DFT results

[rev-vdW-DF2] loss of one O atom from adsorbed HCOOH to the Ru(10-15) surface, leaving CHOH* and O*, at an oxygen precoverage of 8.9 atoms per nm², periodic surface cell of 1.35 square nanometres (remark: the barrier may be too high, as the path starts above the reactants' lowest state; the layer rearranges into a higher form than its reference, and a lower one may exist; the search may have missed a lower arrangement of the layer): d(O–C) at the transition state for the bond being cleaved = 1.98 angstrom, imaginary frequency of the transition state (magnitude, rigid slab) = 322 1/cm, total net Bader charge of the adsorbed species in the TS geometry = -0.49 e, zero-point energy contribution to the forward activation barrier = -0.06 eV